Simulation summary

| Compound | Space group | Theory | Distance from S to its farthest first-shell neighbor [Å] |
|---|---|---|---|
| BiIr2NbS8 | Pmn21 | r2SCAN+D3(BJ) | 2.637 |